The band of the symmetric Ru-C stretch of CH bonded to two C and Ru (one mode per cell) at the reacting site after the step O-H* + Ru(EtCp)(dmpd) → O-Ru(EtCp)* + Hdmpd (dmpd = 2,4-dimethylpentadienyl) on α-cristobalite SiO2(101) with 4.9 single silanols per nm² (1.6 nm² cell) was studied in rev-vdW-DF2 (remark: the product may have lower forms), where its mean length of the stretching bonds equals 2.117 Å.
The band of the B-Cl stretch of Cl bonded to B (mixed with the Si-B stretch of B bonded to two Cl and Si; one mode per cell) at the reacting site after the step BCl3(g) → BCl2* + Cl* (at the two atoms of one dimer (bare Si and bare Si)) on otherwise H-covered Si(001)-2×1 (2.4 nm² cell) was studied in r2SCAN+rVV10 (remark: the product may have lower forms), where its mean length of the stretching bonds equals 1.751 Å, its Cartesian force constant between the bond's two atoms (along the bond) equals 16.9 eV/Å² and its share of the named motion in the band equals 46 %.
The band of the Ga-O stretch of OH bonded to Ga (mixed with the antisymmetric Ga-N stretch of NH bonded to three Ga; skeletal bend at NH bonded to three Ga; 6 modes per cell) on GaN(10-10) with OH and H coadsorbed one per site on all first-layer Ga and N atoms respectively (cell area 1.0 nm²) was studied in r2SCAN+rVV10, where its mean length of the stretching bonds equals 1.828 Å, its Cartesian force constant between the bond's two atoms (along the bond) equals 16.4 eV/Å² and its share of the named motion in the band equals 68 %.
Within DFT-PBEsol, the band of the C-H stretch of CH3 bonded to N (the lower in wavenumber of 2 such; 2 modes per cell) at the reacting site before the step NMe2* + H* → HNMe2 (earlier: HNMe2 dissociates at a bond to H) on Ru(0001) with no preadsorbed species (cell area 1.0 nm²) is found to have a mean length of the stretching bonds of 1.130 Å.
The band of the antisymmetric N-H stretch of weakly hydrogen-bonded NH2 bonded to Si (7 modes per cell) at the reacting site before the step N-H* + MoF6 → N-MoF5* + HF on (0001) surface of β-Si3N4 bearing 6.0 NH2 and 6.0 NH per square nanometer (cell area 1.5 nm²) was studied in DFT-PBEsol, where its mean length of the stretching bonds equals 1.023 Å.
Within r2SCAN+rVV10, the band of the O-H stretch of hydrogen-bonded OH bonded to two Hf (the lower in wavenumber of 2 such; one mode per cell) at the reacting site after the step O-H* + MoO2Cl2 → O-MoO2Cl* + HCl on hydroxylated monoclinic HfO2(-111), with 2.3 terminal OH and 2.3 bridging OH per nm² (1.3 nm² cell) (remark: the product may have lower forms) is found to have a mean length of the stretching bonds of 0.990 Å, a Cartesian force constant between the bond's two atoms (along the bond) of 36.6 eV/Å² and a hydrogen-bond length from H to O of 1.78 Å.
Within DFT-PBEsol, the band of the Hf-Cl stretch of Cl bonded to Hf (the lower in wavenumber of 2 such; one mode per cell) at the reacting site after the step O-H* + HfCl4 → O-HfCl3* + HCl on Ge(100)-(2×1) with coadsorbed OH and H (one pair per dimer, all OH along one edge of the dimer row) (cell area 1.3 nm²) (remark: the product may have lower forms) is found to have a mean length of the stretching bonds of 2.411 Å.
The band of the O-H stretch of OH bonded to three Zn (6 modes per cell) on hydroxylated wurtzite ZnO(0001) slab carrying 5.6 bridging OH groups per square nanometer (cell area 1.1 nm²) was studied in r2SCAN+rVV10 (remark: the slab has an unscreened polarization field), where its mean length of the stretching bonds equals 0.961 Å and its Cartesian force constant between the bond's two atoms (along the bond) equals 50.1 eV/Å².
The band of the symmetric Mo-N stretch of NH2 bonded to two Mo (mixed with the skeletal bend at Mo bonded to 10 Mo and N; one mode per cell) at the reacting site after the step NH3 → NH2* + H* (NH3 dissociates at a bond to H) on Mo(110) with no preadsorbed species (cell area 1.1 nm²) was studied in DFT-PBEsol (remark: the product may have lower forms), where its mean length of the stretching bonds equals 2.153 Å.